Computed values

We ran DFT-r2SCAN on ilmenite cadmium titanate (space group R-3, No. 148) and found that its ρ is 5.85 g/cc, its energy above the lowest-energy combination of other phases is -27 meV/atom and its atomization energy per atom is 5.40 eV/atom. In the lab, CdTiO3 (R-3) shows a density of 5.8 g/cm³ (ilmenite). We ran DFT-r2SCAN on ZnInCl3 (space group R3m, No. 160) and found that its ρ is 4.03 g/cc and its atomization energy per atom is 2.71 eV/atom. We ran rev-vdW-DF2 on Rb2Au2Cl5 (space group P-1, No. 2) and found that its ρ is 4.05 g/cc, its energy above the lowest-energy combination of other phases is 63 meV/atom and its N(E_F) is 0.05 per eV per atom. We ran DFT-r2SCAN on rock-salt ScP (space group Fm-3m) and found that its ρ is 3.35 g/cc, its energy above the lowest-energy combination of other phases is -267 meV/atom, its atomization energy per atom is 5.40 eV/atom and its N(E_F) is 0.10 per eV per atom. As measured, it has a density of 3.28 g/cm³ (X-ray) and a cohesive energy of 1062 kJ/mol (heats of formation). When LuVN2 (space group P63/mmc, No. 194) is calculated with DFT-r2SCAN, the ρ is 9.92 g/cc, the energy above the lowest-energy combination of other phases is 210 meV/atom and the atomization energy per atom is 6.15 eV/atom. We ran DFT (LDA) on Y2HTe2 (space group P-6m2, No. 187) and found that its ρ is 6.57 g/cc and its N(E_F) is 0.49 per eV per atom. We ran DFT-r2SCAN on LiBaPb3 (space group I4mm, No. 107) and found that its ρ is 8.17 g/cc, its energy above the lowest-energy combination of other phases is 21 meV/atom, its atomization energy per atom is 2.91 eV/atom and its N(E_F) is 0.32 per eV per atom. We ran r²SCAN+U on Nd2CoAlO6 (space group R-3) and found that its ρ is 7.33 g/cc and its energy above the lowest-energy combination of other phases is -7 meV/atom. We ran DFT-r2SCAN on ThPtGe (space group F-43m, No. 216) and found that its ρ is 11.43 g/cc, its energy above the lowest-energy combination of other phases is 110 meV/atom and its atomization energy per atom is 6.25 eV/atom. We ran DFT-r2SCAN on KYS2 (space group R-3m, No. 166) and found that its ρ is 3.08 g/cc, its energy above the lowest-energy combination of other phases is -210 meV/atom and its atomization energy per atom is 4.91 eV/atom. When Ca2RhH5 (space group I4mm, No. 107) is calculated with DFT-r2SCAN, the ρ is 3.35 g/cc, the energy above the lowest-energy combination of other phases is -10 meV/atom and the atomization energy per atom is 3.34 eV/atom. Experiment gives Ca2RhH5 (fluorite-type metal lattice, Fm-3m) a density of 3.4 g/cm³. When KIBr2Cl2 (space group P21/m) is calculated with r²SCAN+rVV10, the ρ is 3.18 g/cc, the energy above the lowest-energy combination of other phases is 55 meV/atom and the atomization energy per atom is 2.16 eV/atom. We ran rev-vdW-DF2 on SrGaN (space group P4/nmm) and found that its ρ is 5.08 g/cc, its energy above the lowest-energy combination of other phases is -26 meV/atom and its N(E_F) is 0.17 per eV per atom. We ran DFT-PBEsol on Co2BeAl (space group Fm-3m, No. 225) and found that its ρ is 6.41 g/cc and its N(E_F) is 0.50 per eV per atom. We ran r²SCAN+rVV10 on Li4UO5 (space group I4/m, No. 87) and found that its ρ is 5.86 g/cc, its energy above the lowest-energy combination of other phases is -33 meV/atom and its atomization energy per atom is 5.41 eV/atom. We ran DFT-PBEsol on Na4Pt3 (space group P4/mmm, No. 123) and found that its ρ is 8.12 g/cc and its N(E_F) is 0.27 per eV per atom. We ran DFT-r2SCAN on Cs2SiP2 (space group Ibam, No. 72) and found that its ρ is 3.53 g/cc, its energy above the lowest-energy combination of other phases is -119 meV/atom and its atomization energy per atom is 3.18 eV/atom. We ran DFT-r2SCAN on LiCuSe (space group P4/nmm, No. 129) and found that its ρ is 4.99 g/cc, its energy above the lowest-energy combination of other phases is 80 meV/atom and its atomization energy per atom is 3.38 eV/atom. We ran DFT-r2SCAN on Sr3Cu2(CN2)N2 (space group P-4m2, No. 115) and found that its ρ is 4.61 g/cc, its energy above the lowest-energy combination of other phases is 49 meV/atom and its atomization energy per atom is 4.67 eV/atom. When LaMg2Al (space group F-43m, No. 216) is calculated with DFT-r2SCAN, the ρ is 3.67 g/cc, the energy above the lowest-energy combination of other phases is 75 meV/atom, the atomization energy per atom is 2.95 eV/atom and the N(E_F) is 0.27 per eV per atom. We ran r²SCAN+rVV10 on Sn3AsBr3 (space group R3m) and found that its ρ is 5.00 g/cc, its energy above the lowest-energy combination of other phases is 131 meV/atom and its atomization energy per atom is 2.99 eV/atom. We ran r²SCAN+D4 on Bi2Ti2PoS4 (space group P-6m2, No. 187) and found that its ρ is 6.51 g/cc, its energy above the lowest-energy combination of other phases is 99 meV/atom and its N(E_F) is 0.39 per eV per atom. We ran DFT-r2SCAN on VGeSb (space group P4/nmm, No. 129) and found that its ρ is 7.86 g/cc, its energy above the lowest-energy combination of other phases is 60 meV/atom, its atomization energy per atom is 3.86 eV/atom and its N(E_F) is 0.26 per eV per atom. We ran DFT-r2SCAN on Ru2H (space group P-31m) and found that its ρ is 11.56 g/cc, its energy above the lowest-energy combination of other phases is 109 meV/atom, its atomization energy per atom is 4.87 eV/atom and its N(E_F) is 0.63 per eV per atom. When sodium lutetium sulfide (NaLuS2) (space group R-3m, No. 166) is calculated with DFT-r2SCAN, the ρ is 5.04 g/cc, the energy above the lowest-energy combination of other phases is -175 meV/atom and the atomization energy per atom is 4.93 eV/atom. When CaBeGe (space group P4/nmm, No. 129) is calculated with r²SCAN+rVV10, the ρ is 3.65 g/cc, the energy above the lowest-energy combination of other phases is 64 meV/atom, the atomization energy per atom is 3.85 eV/atom and the N(E_F) is 0.10 per eV per atom. We ran r²SCAN+rVV10 on NaAgTe (space group Pnma, No. 62) and found that its ρ is 5.80 g/cc and its atomization energy per atom is 2.90 eV/atom. We ran r²SCAN+rVV10 on Sr3Mn4Hg2P6 (space group C2/m) and found that its ρ is 5.46 g/cc, its energy above the lowest-energy combination of other phases is 26 meV/atom and its atomization energy per atom is 3.65 eV/atom. When alpha-tin selenide is calculated with DFT-r2SCAN, the ρ is 5.80 g/cc, the energy above the lowest-energy combination of other phases is -88 meV/atom and the atomization energy per atom is 3.35 eV/atom. When it is measured, the density is 6.179 g/cm³ (orthorhombic, 300 K) and the cohesive energy is 619 kJ/mol (heats of formation). When lead selenite (PbSeO3) (space group P21/m, No. 11) is calculated with r²SCAN+rVV10, the ρ is 7.14 g/cc, the energy above the lowest-energy combination of other phases is -63 meV/atom and the atomization energy per atom is 4.03 eV/atom. In experiments on it, the density is 7.07 g/cm³ (molybdomenite, synthetic). We ran DFT-r2SCAN on SrPd2Si2 (space group I4/mmm) and found that its ρ is 6.40 g/cc, its atomization energy per atom is 4.63 eV/atom and its N(E_F) is 0.542 per eV per atom. We ran DFT-r2SCAN on Sr3Tl5 (space group Cmcm) and found that its ρ is 8.24 g/cc, its energy above the lowest-energy combination of other phases is 22 meV/atom, its atomization energy per atom is 2.42 eV/atom and its N(E_F) is 0.50 per eV per atom.